Calculated properties

the gas-phase reaction SiF4(SMe2) → SiF4 + Me2S / PBE0-D3(BJ) (remark: a ligand is only loosely held) / Si-S bond length to the leaving ligand in the reactant 3.284 angstrom / overall Wiberg-Mayer bond order between the leaving ligand and the rest of the complex 0.08 / Bader charge of the leaving ligand in the reactant 0.05 e / ΔE_elec for dissociation into unrelaxed fragments 25 kJ mol⁻¹